First-principles data

Compound & Space group & Theory & Result \\
\hline
BaAg$_{2}$SiO$_{4}$ & I-42m, No. 121 & r2SCAN meta-GGA & electrons per atom (filled shells, Ag 4d) 9.9; band centre from the valence band top (filled shells, Ag 4d) -2.82 eV; electrons per atom (filled shells, Ba 5p) 5.9; band centre from the valence band top (filled shells, Ba 5p) -12.27 eV; electrons per atom (filled shells, Si 3p) 0.9; band centre from the valence band top (filled shells, Si 3p) -5.17 eV \\
HgPu$_{2}$F$_{7}$ & P-1, No. 2 & r2SCAN+U & electrons per atom (filled shells, F 2p) 5.5; band centre from the Fermi level (filled shells, F 2p) -5.14 eV \\
Fe2P-type Mn$_{2}$P & P-62m, No. 189 & r2SCAN meta-GGA & electrons per atom (filled shells, Mn 3d) 5.8; band centre from the Fermi level (filled shells, Mn 3d) -2.49 eV; electrons per atom (filled shells, P 3p) 3.9; band centre from the Fermi level (filled shells, P 3p) -5.11 eV \\
La$_{5}$In$_{2}$Sb & I4/mcm, No. 140 & r2SCAN meta-GGA & electrons per atom (filled shells, La 5d) 2.2; band centre from the Fermi level (filled shells, La 5d) -1.46 eV; electrons per atom (filled shells, La 4f) 0.1; band centre from the Fermi level (filled shells, La 4f) -1.02 eV; electrons per atom (filled shells, In 5s) 1.1; band centre from the Fermi level (filled shells, In 5s) -5.32 eV \\